{"formula": "aqueous [Hf(C7H4O3)(H2O)6]²⁺", "case": "square antiprismatic, singlet, ligand bound by 1 carboxyl O and 1 phenolic O; ligand, in any protonation state: salicylate", "xc": "B3LYP-D4/C-PCM with 12 explicit outer waters", "mean bond length from Hf to the ligand's phenolic O [Å]": 2.084, "mean bond length from Hf to the ligand's carboxyl O [Å]": 2.148, "mean bond length from Hf to water [Å]": 2.268, "number of hydrogen bonds donated to the outer waters": 12, "number of hydrogen bonds accepted from the outer waters": 3}